First-principles data

Calculations on a (001)-oriented LaTeI surface (Pmmn) with r2SCAN yield a surface energy σ of 0.03 J m-2.

With LDA, we obtain for a (110)-oriented L10 TiGa surface (P4/mmm) a surface energy σ of 1.77 J m-2.

Calculations on a (102)-oriented ordered BeTe0.75Se0.25 surface (I-42m) with r²SCAN+rVV10 yield a surface energy σ of 0.59 J m-2.

Calculations on the (031) surface of Y3Si5 (Fdd2) with r2SCAN yield a surface energy σ of 1.06 J m-2.

With r2SCAN, we obtain for a (10-12)-oriented CrRu3 surface (P63/mmc) a surface energy σ of 2.80 J m-2.

Calculations on a (211)-oriented ZnGa2SiP4 surface (I-42m) with r2SCAN yield a surface energy σ of 1.04 J m-2.

Calculations on a (10-10)-oriented WN2 surface (P6422) with r2SCAN (remark: may be polar) yield a surface energy σ of 1.92 J m-2.

With r2SCAN, we obtain for a (130)-oriented Ca2Ni9Ga surface (Cmmm) a surface energy σ of 1.75 J m-2.

With r2SCAN, we obtain for a (010)-oriented SnTaNbO6 surface (Cm) a surface energy σ of 0.68 J m-2.

Calculations on the (01-18) surface of MgCd3(CO3)4 (R-3) with r²SCAN+rVV10 yield a surface energy σ of 0.66 J m-2.

Calculations on the (10-12) surface of HfBe2 (P6/mmm) with r²SCAN+rVV10 yield a surface energy σ of 2.66 J m-2.

With r2SCAN, we obtain for a (110)-oriented FeNi4Zn3 surface (P4/mmm) a surface energy σ of 1.99 J m-2.

With r²SCAN+rVV10, we obtain for the (111) surface of Nd2CdSb4 (P-4m2) (remark: perhaps lowered by a distortion) a surface energy σ of 0.81 J m-2.

With PBEsol, we obtain for a (001)-oriented MgZr8 surface (Cmcm) a surface energy σ of 1.62 J m-2.

With r2SCAN, we obtain for a (331)-oriented CaF2-type CoSi2 surface (NSP calculation) a surface energy σ of 1.88 J m-2.

Calculations on a (011)-oriented Zr3PbC surface (Cmcm) with r²SCAN+rVV10 yield a surface energy σ of 1.81 J m-2.

With r2SCAN, we obtain for a (310)-oriented Hf5OsSb2 surface (I4/mcm) a surface energy σ of 1.44 J m-2.

With r²SCAN+rVV10, we obtain for a (130)-oriented ordered CdTe0.2Se0.8 surface (I-4) a surface energy σ of 0.56 J m-2.

With r²SCAN+U+rVV10, we obtain for the (0001) surface of pyrophanite (MnTiO3) (R-3) a surface energy σ of 1.12 J m-2.

Calculations on the (310) surface of MoBe12 (I4/mmm) with r2SCAN yield a surface energy σ of 2.54 J m-2.

With r2SCAN, we obtain for a (311)-oriented HgIn2O4 surface (Fd-3m) (remark: may be polar) a surface energy σ of 1.16 J m-2.

Calculations on a (110)-oriented orthorhombic MgSiN2 surface with r2SCAN yield a surface energy σ of 2.15 J m-2.

With r2SCAN, we obtain for a (0001)-oriented Pd2Pt surface (P-3m1) a surface energy σ of 1.56 J m-2.

Calculations on a (10-11)-oriented V2Cu3Sb4 surface (P63/mmc) with r2SCAN yield a surface energy σ of 0.95 J m-2.